| Compound | Space group | Case | Theory | Mean surface excess energy per unit area [J m⁻²] | Average of the principal surface stresses (mean of both faces, tension positive) [N/m] |
|---|---|---|---|---|---|
| Zr6AuBi (110) surface | Pm-3, No. 200 | terminated by AuBi over 2 Zr and, on the other side, terminated by 2 Zr over 2 Zr and 2 Zr | DFT-r2SCAN | 1.69 | 1.5 |
| CaSbO3 (0001) surface | R3, No. 146 | terminated by Sb over 3 O | DFT-r2SCAN | 0.56 | 2.8 |